Calculated properties

According to PBEsol, SrMgZn5 [I-4m2] has a bulk modulus of 57 GPa.
At the PBEsol level, Be2CdZn3Te6 [No. 156] shows a bulk modulus of 51 GPa.
According to r2SCAN, TiRhSi [No. 62] has a bulk modulus of 202 GPa.
According to PBEsol, Ru5Al3 [P-6m2] has a bulk modulus of 197 GPa.
According to PET-MAD-S 1.6 (machine-learned potential), Pb3ZnS3Te [No. 160] has a bulk modulus of 29 GPa.
According to PET-OMAD-S (machine-learned potential), CsYSSe [R3m] has a bulk modulus of 41 GPa.
According to MACE-MPA-0 (machine-learned potential), Ag4Cl3Br [No. 121] has a bulk modulus of 31 GPa.
According to PBEsol, NiAu8 [No. 139] has a bulk modulus of 179 GPa.
According to PBEsol, FeGa2 [No. 47] has a bulk modulus of 123 GPa.
According to SevenNet-l3i5 (machine-learned potential), Ti2WNi [No. 123] has a bulk modulus of 169 GPa.
At the B3LYP level, AlGa3Se6 [P1] shows a bulk modulus of 27 GPa.
At the PET-MAD-S 1.6 (machine-learned potential) level, Ca3SnGe2Te6 [No. 1] shows a bulk modulus of 34 GPa.